Simulation summary

Formula	Symmetry	System	Method	Remark	Electron affinity [eV]
Zn3MgS4	I-42m, No. 121	(102)-oriented surface, top layer Zn3MgS4, then Zn3MgS4, from the bulk band edges	r2SCAN	-	3.45
Cd2TeSe	I-42d, No. 122	(110)-oriented surface, top layer Cd, then TeSe, from the bulk band edges	r²SCAN+rVV10	-	4.68
SnO5S	C2/c, No. 15	(010)-oriented surface, top layer 2 O, then S, 2 O, O and 2 Sn, from the bulk band edges	r2SCAN	-	7.36
Y3SbO7	Cmcm	(011) surface, ending in O over 2 O, from the bulk band edges	HSE06	-	2.28
VMg3O4	Cmmm, No. 65	(010)-oriented surface, top layer MgVO2, then Mg2O2, from the bulk band edges	HSE06	-	-0.50
Cd3TeSe2	Fdd2, No. 43	(001)-oriented surface, top layer half a plane of Cd, then TeSe2, from the bulk band edges	r²SCAN+rVV10	-	4.52
VSbO5	C2/c	(11-1) surface, ending in half a plane of Sb over O, from the bulk band edges	r2SCAN	-	4.95
Sn3In2S7	P21/m, No. 11	(101)-oriented surface, top layer Sn, then S, from the bulk band edges	r2SCAN	-	5.04
Ca2Zr3O8	C2/m	(100) surface, ending in Ca over 2 O, from the bulk band edges	HSE06	-	-0.05
Zr3(AsO4)4(O2)2	P-1	(1-11) surface, ending in O over 2 O (out of 3 O), O (out of 3 O) and As, from the bulk band edges	r2SCAN	-	6.80
NdNaS2	R-3m, No. 166	(10-11)-oriented surface, top layer half a plane of Na, then S, from the bulk band edges	HSE06	4f levels left out	2.69
Hg3MgSe4	I-42m, No. 121	(001)-oriented surface, top layer half a plane of Hg, then 2 Se, from the bulk band edges	r²SCAN+rVV10	-	5.34
Fe2MgO4	Cmcm, No. 63	(001)-oriented surface, top layer O, then Fe, from the bulk band edges	HSE06	-	4.75
BaVO6P	P21/c, No. 14	(010)-oriented surface, top layer O, then Ba, from the bulk band edges	HSE06	-	3.52
Ba7PdB6O18	R-3, No. 148	(10-11)-oriented surface, top layer Ba, then 2 O, from the bulk band edges	r2SCAN	-	2.20
CoCs2O3	Cmce, No. 64	(021)-oriented surface, top layer Cs, then O (out of CoO), Cs, O, Co (out of CoO), O and 2 O, from the bulk band edges	HSE06	-	1.17
Nb2Sr4O9	P63/m, No. 176	(0001)-oriented surface, top layer half a plane of Sr, then 3 O, from the bulk band edges	r2SCAN	-	-0.45
GaAuO2	R-3m, No. 166	(11-20)-oriented surface, top layer GaAuO2, then GaAuO2, from the bulk band edges	HSE06	-	4.06
In4As3P	Pmm2	(010) surface, ending in InAs over InAs and InAs, from the bulk band edges	r²SCAN+rVV10	-	4.76
InGdBa3S6	R-3c, No. 167	(11-20)-oriented surface, top layer 2 Ba, then 2 S, from the bulk band edges	HSE06	-	1.22
Mn3NbP4O16	P1, No. 1	(01-1)-oriented surface, top layer half a plane of O, then Mn, from the bulk band edges	r²SCAN+U	-	4.32
InSb2S4F	C2/m, No. 12	(10-1)-oriented surface, top layer S, then SbF, from the bulk band edges	r²SCAN+rVV10	-	4.34
Ga3AlSb4	P-43m	(210) surface, ending in half a plane of Sb over 2 Ga, from the bulk band edges	HSE06	-	3.68
RhSbO4	I41md, No. 109	(101)-oriented surface, top layer half a plane of Sb, then O, from the bulk band edges	HSE06	-	4.39